DFT results

When MoO2Cl2 adsorbed on a full inhibitor layer of 3-hexyne (bound by hexyne → C6H9* + ½ H2; 3.0 per nm²), less one molecule per cell, on bare Pt(111) (1.67 nm² cell) is calculated with r2SCAN+rVV10, the closest O···Pt contact, O of the molecule to Pt of the surface is 2.17 Å, the closest Cl···Pt contact, Cl of the molecule to Pt of the surface is 2.40 Å, the closest Mo···Pt contact, Mo of the molecule to Pt of the surface is 2.56 Å, the height of the precursor's Mo relative to the undisturbed layer's topmost non-H atom is -1.6 Å and the net QTAIM (Bader) charge of the adsorbed species is -0.48 e.